Computed values

Crystal & Symmetry & Case & Theory & Remark & Result \\
\hline
SnAs (tin arsenide) & R3m & atomically thin sheet, 2 layers & DFT (LDA) & - & valence band maximum below the vacuum level 4.84 eV \\
ZnIr3W2 & P4/mmm & neutral N interstitial, 24-atom cell & DFT-PBEsol & - & DOS near E_F (about ±0.4 eV) 0.463 states/eV per atom \\
Au6Sr2Ba & - & (10-10) surface slab, about 7 Å thick ({11-20} on the underlying hexagonal axes), with Cu for the outermost Au & DFT-r2SCAN & - & DOS near E_F (about ±0.2 eV) 0.369 states/eV per atom \\
Ni2SrSi(100) & Pmmn & 4.0 Å film & DFT-r2SCAN & - & surface energy per unit area 1.35 J m-2 \\
Sn4Rh3InSr2 & P-4m2 & neutral In on the Sn site (site 2 of 3), 30-atom cell & DFT-HSE06 & - & DOS near E_F (about ±0.4 eV) 0.490 states/eV per atom \\
Sc3As2Te & I4/mmm & neutral Sc interstitial, 30-atom cell & DFT (LDA) & - & DOS near E_F (about ±0.4 eV) 0.551 states/eV per atom \\
CoGe2 (cobalt digermanide) & C2/m & (100) face, 7.2 Å film & HISS & - & DOS near E_F (about ±0.2 eV) 0.300 states/eV per atom \\
InZnRhZr(110) & F-43m & 4.6 Å film & DFT-PBEsol & - & WF 4.35 eV \\
WMoPd4 & P4/mmm & (101) surface, 10.6 Å film & DFT-r2SCAN & - & avg. NN distance r_NN 2.632 Å; vertical distance between the film's topmost and bottommost nuclei 9.861 Å; minimum distance between any two atoms 2.491 Å \\
ZnAu2Ni & P4/mmm & - & mBEEF & doubtful & DOS near E_F (about ±0.4 eV) 0.446 states/eV per atom \\
Hf3NbCN2 & I4mm & O substituting for C, 1 in 5 & SCAN+rVV10 & - & DOS near E_F (about ±0.4 eV) 0.408 states/eV per atom \\
Nb2PbLi5O8 & P2 & close pair & rVV10 & doubtful: it includes the strain energy of another functional's geometry & defect–defect interaction energy (negative if attractive) -1.610 eV \\